Simulation summary

Compound; Space group; lab value; Method; Result
testibiopalladite (PdSbTe); -; -; r2SCAN+rVV10; "density 8.31 g/cm³; energy above competing phases -33 meV/atom; cohesive energy 3.63 eV/atom; states at Fermi level 0.43 per eV per atom"
pyrostilpnite silver thioantimonite; -; density 5.94 g/cm³ (pyrostilpnite, specific gravity, small natural crystal aggregate); r2SCAN+rVV10; "density 6.01 g/cm³; energy above competing phases -12 meV/atom; cohesive energy 3.29 eV/atom"
B4MgY; Cmmm; -; r²SCAN; "density 4.01 g/cm³; energy above competing phases 87 meV/atom; cohesive energy 5.56 eV/atom; states at Fermi level 0.13 per eV per atom"
BiF6Sb; Pmn2_1; -; r²SCAN; "density 6.18 g/cm³; energy above competing phases 26 meV/atom; cohesive energy 3.78 eV/atom"
C4MoTa3; Pm-3m; -; r²SCAN; "density 13.04 g/cm³; energy above competing phases 85 meV/atom; cohesive energy 7.96 eV/atom; states at Fermi level 0.40 per eV per atom"
B3 zinc oxide; -; "ZnO (P63mc): cohesive energy 174 kcal/mol, or 3.77 eV per atom (four-coordinate structure); ZnO (hexagonal, P63mc): density 5606 kg/m³ (293 K)"; r²SCAN; "density 5.73 g/cm³; energy above competing phases 9 meV/atom; cohesive energy 3.78 eV/atom"
Na5Ca2LaN2; P-3m1; -; vdW-DF-cx; "density 2.06 g/cm³; energy above competing phases 15 meV/atom; states at Fermi level 0.38 per eV per atom"
Bi2Hg; P-3m1; -; r2SCAN+rVV10; "density 10.64 g/cm³; energy above competing phases 59 meV/atom; cohesive energy 1.86 eV/atom; states at Fermi level 0.28 per eV per atom"
Mg5Sb12Sn6Zn; I-4; -; r²SCAN; "density 4.77 g/cm³; energy above competing phases 9 meV/atom; cohesive energy 2.70 eV/atom"
Ag2Mo3Te6; P-31m; -; r2SCAN+rVV10; "density 8.02 g/cm³; energy above competing phases 137 meV/atom; cohesive energy 3.69 eV/atom; states at Fermi level 0.14 per eV per atom"
C5Ca; Cmmm; -; r²SCAN; "density 2.67 g/cm³; energy above competing phases 97 meV/atom; cohesive energy 6.71 eV/atom; states at Fermi level 0.25 per eV per atom"
B2Be2O5; Cmc2_1; -; r²SCAN; "density 3.09 g/cm³; energy above competing phases 71 meV/atom; cohesive energy 6.49 eV/atom"